Calculated properties

1. FeTi₅P₆O₂₄ (P1): r2SCAN+U conduction-band density-of-states effective mass 18 m_0, effective density of states for electrons at room temperature 2e+21 per cm³, energy distance to the next-lowest conduction band with the same spin orientation 0.23 eV, density of states effective mass of holes 19 m_0, valence band effective density of states Nv at room temperature 2.1e+21 per cm³, E(VB) − E(VB−1) in the spin channel of the valence-band maximum 0.11 eV
2. HfP2O7 (P-1): r²SCAN energy above hull (E_hull) 17 meV/atom, cohesive energy (E_coh) 6.17 eV/atom, density ρ 4.02 g/cc, formation energy with SOC -2.867 eV/atom [experiment: HfP2O7 (Pa-3): density = 4.278 g/cm³ (X-ray)]
3. SnCdSbAs (I2₁2₁2₁): r2SCAN+rVV10 N(EF) with SOC 0.002 per eV per atom
4. Ag₂SbTeSe₄ (C2/c): HSE calculated Eg (with SOC) 0.00 eV
5. Pb₆S₅ (C2/m): r2SCAN+rVV10 total solar absorptance of an opaque surface 56 %, VLT (10 nm film) 33 %, hyperbolic bandwidth 0.00 eV, mean interband ε″ (800–2500 nm) 22
6. YHf2Fe9 (R-3m): r²SCAN Fermi-level density of states 0.45 per eV per atom
7. AgTl₂ICl₆ (C2/m): r2SCAN+rVV10 conduction-band effective mass 0.49 m_0
8. LaCu2Sn2 (C2/m): r²SCAN lanthanum 5d density of states at the Fermi energy per eV per lanthanum atom 0.45, lanthanum 4f density of states at the Fermi energy per eV per lanthanum atom 0.079, copper 3d density of states at the Fermi energy per eV per copper atom 0.073, tin 5s density of states at the Fermi energy per eV per tin atom 0.028, tin 5p density of states at the Fermi energy per eV per tin atom 0.27
9. In₃Sc₅Sr (P6₃/mcm): r²SCAN Sc–In nearest-neighbor distance 2.86 Å, dNN(Sc–Sc) 3.26 Å, dNN(Sr–Sr) 3.26 Å
10. CuLi₂SiO₄ (I4̄2m): HSE calculated bandgap 3.58 eV
11. Rb₃EuP₂O₈ (P3̄m1): r²SCAN μ0M 0.30 T
12. Re₂NaK₃O₉ (P6₃/mmc): r²SCAN energy above hull (E_hull) 0.0 meV/atom, cohesive energy (E_coh) 4.97 eV/atom, density ρ 4.89 g/cc, formation energy with SOC -2.005 eV/atom